Calculated properties

WRu3CoSi5 (P4mm) (-1.2% biaxial strain in the (001) plane) was studied in DFT-r2SCAN, where its lattice parameter a equals 2.876 Å, its lattice parameter c equals 14.66 Å, its crystallographic density Dx equals 9.396 g/cm^3, its mean NN distance equals 2.488 Å, its shortest bond length from Ru to its first coordination sphere equals 2.507 Å and its longest Ru–X distance (X = first-shell neighbor) equals 3.099 Å.